{"formula": "the gas-phase silylation RhH(CO)4 + SiH4 → Rh(SiH3)(CO)4 + H2", "xc": "ωB97X-D3(BJ)", "Rh-H distance (reacting bond in the first reactant) [Å]": 1.58, "Rh-H Mayer bond order (reacting bond in the first reactant)": 0.78, "Hirshfeld charge on the Rh in the first reactant [e]": 0.16, "H-Si distance (reacting bond in the second reactant) [Å]": 1.48, "H-Si Mayer bond order (reacting bond in the second reactant)": 0.96}
{"formula": "gaseous RhH2F⁻", "case": "doublet, anion of: fluorodihydridorhodium", "xc": "ωB97X-D3(BJ)", "Rh-H distance (center to ligand) [Å]": 1.551, "Rh-F distance [Å]": 2.075, "smallest F-Rh-H angle [degrees]": 146, "largest F-Rh-H angle [degrees]": 147, "H-Rh-H angle [degrees]": 67}